Calculated properties

Q: What does r²SCAN+rVV10 give for LiMgZn3P3 [Cm]?
A: The calculated gap's slope with the logarithm of the volume is 2.04 eV, the gap's slope with pressure is -28.3 meV per GPa and the calculated least direct gap's slope with the logarithm of the volume is 1.63 eV.

Q: What does r²SCAN give for Rb2NaSbF6 [Fm-3m]?
A: The calculated gap's slope with the logarithm of the volume is -0.66 eV, the gap's slope with pressure is 16.3 meV per GPa and the calculated least direct gap's slope with the logarithm of the volume is -0.68 eV.